First-principles data

CrPdOSe (Cm) | DFT-LDA | lattice constant a 13.99 Å | lattice constant b 3.028 Å | lattice constant c 5.139 Å | density 7.799 g/cm³ | mean distance to the nearest neighbour 2.059 Å | β of the conventional cell 97.56 °
RbKNiSb2 (Cmcm) | DFT (PBE) | lattice constant a 7.490 Å | lattice constant b 14.03 Å | lattice constant c 6.319 Å